{"formula": "Bi8Se3 (bismuth selenide)", "sg": "R-3m", "case": "(01-12) facet, terminated by Bi over Bi and Se", "xc": "r2SCAN+rVV10", "E_vac − E_F [eV]": 4.26}
{"formula": "monoclinic HfO2", "sg": "P21/c", "case": "Al on Hf's site", "xc": "r2SCAN with HSE06 band edges", "emission linewidth at 300 K for electron capture by the 0 charge state [eV]": 0.68}
{"formula": "BaAg2SiS4", "sg": "I222", "case": "(001) surface, ending in Ag over 2 S", "xc": "r2SCAN", "surface energy [J m⁻²]": 0.37}
{"formula": "B20 OsSi", "case": "(1 1 1) facet, terminated by Os over 3 Si, from the bulk band edges", "xc": "r2SCAN", "electron affinity [eV]": 4.21}